Computed values

Task: estimate the r2SCAN+rVV10 result for SbAsP2 (Cm).
Answer: area-normalized exfoliation energy 28.2 meV Å⁻², E_exf 117 meV atom⁻¹ and vacuum level shift ΔE_vac across the layer 0.41 eV